DFT results

aqueous cleavage of the Si-Si bond of SiF3-SiH2CH3 (a cluster model of carbon-doped silicon) by F⁻, 1 M etchant, 3 more waters treated explicitly, associative channel; PBE0-D3(BJ)/SMD//B3LYP-D4 (remark: this method missed its lab check; the change with temperature is unreliable); per-bond log10 TST rate (rate in s⁻¹) for 1 M etchant at T = 80 °C -1.8
bixbyite In2O3 (space group Ia-3), Mo on In's site, charge +1, spin 1, on the In site with 6 O at a mean 2.19 Å, about C2 symmetry, nucleus: In with 6 O at 2.17 to 2.27 Å, 3.38 Å from the atom with the most spin, mean of 2 alike; DD-PBE0 on HSE06 geometries (remark: the isotropic part lacks core polarization); indium-115 isotropic HFC constant 106 MHz; axial component of the ¹¹⁵In hyperfine tensor, (A∥ − a_iso)/2 1.57 MHz
vacuum-separated ZrO2 (-111) slab containing 6 cation layers and constructed from the monoclinic structure (space group P21/c), bare, doped with 1 N for O and 1 F for O per 44 Å² cell, dopants in the middle layers; r²SCAN+rVV10 (remark: not checked against measurements); mean count of cations coordinating F 3; average bond length d_avg at the F site 2.210 Å; avg. F partial charge (Bader) -0.81 e; mean count of cations coordinating N 4; average bond length d_avg at the N site 2.120 Å; avg. N partial charge (Bader) -1.68 e
zinc-blende silicon carbide, fluorine interstitial, charge state +1; r²SCAN + T-matrix (remark: not checked against measurements; the defect's scattering is probably a little low; a charged defect's resonance can depend on the cell's size; rough, as an atom is too loosely held to be harmonic); lowest frequency of resonant phonon scattering, identified from phase shifts, sharp or broad 2.5 THz
HfO2 on Si(001), O atom (bonded to 2 Si at 1.64 to 1.74 Å with an angle of 148°; 1.7 Å from the defect's centre; 0.2 Å into the amorphous HfO2 from the interface) at a Si dangling bond (backed by two Si and one O) (charge -1; 0.1 Å into the Si from the interface) in a stack; PBEsol ΔSCF on HSE06 geometries (remark: atoms' shifts narrowly missed their lab check; one small model of the interface); defect-induced shift in the O 1s binding energy of the same atom -0.78 eV; O 1s chemical shift due to initial-state effects, relative to the same atom in the defect-free system -0.57 eV; core-hole screening contribution to the O 1s shift with respect to the same atom in the absence of the defect -0.21 eV
Bi_3 on fully CH3-terminated Si(111) (one CH3 on each top Si atom), lowest-energy flat-lying configuration; r²SCAN+rVV10; shortest Bi-Bi bond length in the cluster 2.86 Å; d_min(H_surf) 3.31 Å; cluster net charge from Bader analysis 0.05 e; Hirshfeld net spin population N↑ − N↓ of the cluster 1.0 μ_B; metal–support adhesion energy of the whole cluster, with the free cluster held in its adsorbed shape (positive if bound) 0.42 eV
interstitial oxygen near the interface between amorphous HfO2 and monolayer MoS2, in amorphous HfO2, 3.7 Å away from interface 2, relaxed coordination 1 × Hf + 1 × O in charge state +1 and 3 × Hf in charge state -2; HSE06+D3(BJ) (remark: one site in one model; the defect moves or rebonds away from this site; its depth differs with its charge; this method missed its lab check); thermodynamic charge transition level ε(0/-2) relative to the valence band maximum of monolayer MoS2 1.32 eV; (0/-2) defect level below EC of 1L MoS2 0.80 eV; (0/-2) charge transition level above the a-HfO2 VBM 2.19 eV; trap depth below the conduction band of amorphous HfO2, 0/-2 transition 3.37 eV
a-Al2O3 (7.2 OH/nm²), surface O atom (bonded to H and Al, and to Al of the adsorbate; 0.5 Å below the adsorbate-free surface's top heavy atom) beside the adsorbed product of the step O-H* + AlMe3 → O-AlMe2* + CH4, surface coverage 0.90 nm⁻²; r²SCAN on r²SCAN+rVV10 geometries (remark: one small patch, and a learned potential made the glass; the surface is metastable, as it has a lower form; the product may have lower forms); Bader charge on O in the ground state -1.51 e; Bader charge on core-ionised O, counting the hole's positive charge -0.88 e
clean Co(0001), Al atom (in AlCl2; bonded to 2 Cl, and to 3 Co of the surface) of the adsorbed product of the step AlCl3 → AlCl2* + Cl*, surface coverage 1.19 nm⁻²; r²SCAN+rVV10 (remark: the product may have lower forms); d_min(Al–Cl) 2.09 Å; longest Al–Cl bond length 2.39 Å; length of the shortest bond from aluminum to surface cobalt 2.28 Å; Al-Co bond length to surface (max) 2.76 Å; height h above the top non-H atom of the adsorbate-free slab 2.0 Å
fluorinated monoclinic HfO2(001) surface with 7.6 bridging F atoms per nm², F atom (in F3Si; bonded to Si; one of 2 alike) of reacted SiF4 (split into F3Si (on Hf and O) and F (on Hf)), surface coverage 0.95 nm⁻²; PBEsol ΔSCF on r²SCAN+rVV10 geometries (remark: its lab check passed, but had no case like this; one of several forms of this termination; the surface is metastable, as it has a lower form; other products may be lower); F 1s BE (vs. E_vac of the adsorbate-free surface, one-point calibration to experiment) 693.18 eV
aqueous reaction of HF with B(OH)2-OSi(OH)3 (a model cluster for borosilicate glass) that breaks the B–O bond, 1 M etchant, 4 more waters treated explicitly, associative channel; ωB97M-V/SMD//B3LYP-D4 (remark: this method missed its lab check); Gibbs free energy of the reactant complex relative to the separated reactants at 25 °C 22.3 kJ mol⁻¹; G(TS1) − G(separated reactants) for B–F formation at 25 °C 49.6 kJ mol⁻¹; free-energy difference at 25 °C (first intermediate, an adduct, minus separated reactants) 19.7 kJ mol⁻¹; ΔG of TS2 vs. separated reactants (H transfer, 25 °C) 33.2 kJ mol⁻¹; second-intermediate free energy referenced to the free reactants (adduct, 25 °C) 31.4 kJ mol⁻¹; G_rel of the 3rd TS (B-O bond-breaking step, T = 25 °C, zero at isolated reactants) 36.8 kJ mol⁻¹
a-In–Ga–Zn–O with cation ratio In:Ga:Zn = 10:1:1, In atom (bonded to 5 O; 3.87 Å from the defect) at an O vacancy (charge +2; the missing O was bonded to 2 In and 1 Zn; nearest metals In at 2.4 Å, Zn at 2.5 Å, In at 2.6 Å, In at 3.3 Å and In at 3.6 Å); r2SCAN (remark: such values missed their lab check, which had only other elements; a learned potential made the glass; the structure isn't a minimum in HSE06; includes a lasting rearrangement of the glass); C_Q (e²qQ/h) of ¹¹⁵In 275 MHz; quadrupolar asymmetry 0.65